Computed values

crystal  space group  system  functional  remark  result
wurtzite aluminium nitride  P63mc  Li_Al–H_i pair, charge +1, spin 1, about Cs symmetry, nucleus: N with 3 Al at 1.85 to 1.86 Å and 1 Li at 1.90 Å, 3.37 Å from the atom with the most spin  r2SCAN on HSE06 geometries  the ground state is unsure; in a test radical the isotropic part was over 25% off the all-electron value  ¹⁴N isotropic hyperfine coupling constant 3.30 MHz; dipolar hyperfine coupling T of ¹⁴N (A∥ = A_iso + 2T) 1.82 MHz
wurtzite gallium mononitride  P63mc  S_N–V_N pair, charge +1, spin 1/2, about C1 symmetry, nucleus: N with 4 Ga at 1.93 to 1.95 Å, 1.93 Å from the atom with the most spin  PBEsol on HSE06 geometries  -  ¹⁴N isotropic hyperfine coupling constant 23.1 MHz; dipolar hyperfine coupling T of ¹⁴N (A∥ = A_iso + 2T) 2.63 MHz; ¹⁴N nuclear quadrupole coupling constant 0.30 MHz; net unpaired spin inside the atomic Voronoi polyhedron 0.060 electrons